Compound	Space group	Functional	Result
PdRbCsBr₅Cl	Imm2, #44	PET-OMAD-S+D3(BJ) (machine-learned potential)	shear modulus (Hill average) 10.07 GPa; Young's modulus (Hill average) 25.67 GPa; highest zone-centre vibration of the computed cell 309.7 cm⁻¹; energy of mixing from CsRbPdCl6 and CsRbPdBr6 in the F-43m structure 2.714 meV/atom; Poisson's ratio (Hill average) 0.275; longitudinal speed of sound in a polycrystal 2.561 km/s
Ta4NbMo3C6	Pm	PET-OMat-S (machine-learned potential)	shear modulus (Hill average) 124.9 GPa; Young's modulus (Hill average) 324.8 GPa; highest zone-centre vibration of the computed cell 688.5 cm⁻¹; energy of mixing from Ta2Nb2C3 and Ta2Mo2C3 in the R3m structure -33.38 meV/atom
SnCsI₂Br perovskite	P4/mmm, #123	DFT-PBEsol	shear modulus (Hill average) 8.51 GPa; Young's modulus (Hill average) 22.12 GPa; highest zone-centre vibration of the computed cell 56.33 cm⁻¹; Poisson's ratio (Hill average) 0.300; longitudinal speed of sound in a polycrystal 2.595 km/s; transverse speed of sound in a polycrystal 1.387 km/s
Ti₂HfN₃	I4/mmm, #139	PET-MAD-S 1.6 (machine-learned potential)	shear modulus (Hill average) 146.8 GPa; Young's modulus (Hill average) 365.6 GPa; elastic constant C11 443.1 GPa; elastic constant C12 206.8 GPa; elastic constant C13 96.35 GPa; elastic constant C33 472.7 GPa